compound & symmetry & functional & shortest Fe–Ge distance [angstrom] & distance between nearest germanium atoms [angstrom] & shortest Mg–Ge distance [angstrom] \\
\hline
Fe6MgGe6 & P6/mmm, No. 191 & r2SCAN & 2.49 & 2.58 & 2.76 \\